[DFT (r2SCAN)] La2MoO6 (P-3c1), (01-11) surface: surface energy = 0.70 J m-2
[r2SCAN+rVV10] Y2S3 (R-3c), no spin: mass density = 3.62 g/cc, E_coh = 5.98 eV/atom [experiment: Y2S3 (P21/m): cohesive energy 5.91 eV per atom (heats of formation); Y2S3 (monoclinic, P21/m): density 3.91 g/cm³]
[hybrid DFT (HSE06)] tetragonal NbGaCa₂N₄ (I4̄): calculated minimum direct energy gap = 4.36 eV, calculated E_gap with SO coupling = 4.05 eV
[hybrid DFT (HSE06)] TiGeMoO6 (P-421m): maximum local magnetic moment = 1.07 Bohr magnetons, μ0M = 0.00 T, min(E_non-FM) − EFM = -2 meV per magnetic atom